Calculated properties

Calculations on O interstitial near the amorphous HfO2/amorphous InGaZn4O7 interface (0.5 Å deep in the amorphous InGaZn4O7 measured from interface #1, number of bonds: 2 to O for charge +2 e, 2 to Hf and 1 to Zn for charge -2 e) with HISS (remark: one site in one model; a metastable level in HSE06; the defect moves or rebonds away from this site; the same calculation in HSE06 missed its lab check) yield an ε(0/-1) − E_VBM, a-InGaZn4O7 of 2.88 eV.